Calculated properties

HSE03 run on 1T-hafnium(IV) selenide finished: theoretical band gap = 0.87 eV; vs observed: band gap 1.13 eV (CdI2 type, indirect, optical absorption)
HSE06@PBE run on Al2TeSe (space group R3m) finished: theoretical band gap = 1.42 eV
DFT-PBE run on Li2TaNbO6 (space group R-3) finished: theoretical band gap = 2.82 eV
DFT (LDA) run on CoCuTe4 (space group P2_1/c), biaxially strained by -1.5% in the (001) plane finished: theoretical band gap = 0.00 eV
RPBE run on Sr2HfSnO6 (space group P4/m), under 8 GPa pressure finished: theoretical band gap = 3.55 eV
DFT-r2SCAN run on LaYTa2O8 (space group P2), +2% biaxial strain in the (010) plane finished: theoretical band gap = 4.42 eV
HSE06+D3(BJ) run on S (sulphur) (space group R-3m) finished: theoretical band gap = 0.00 eV; vs observed: S (Fddd): band gap 2.65 eV (298 K)
HSE03 run on YSc4GaN6 (space group Cmmm) finished: theoretical band gap = 1.07 eV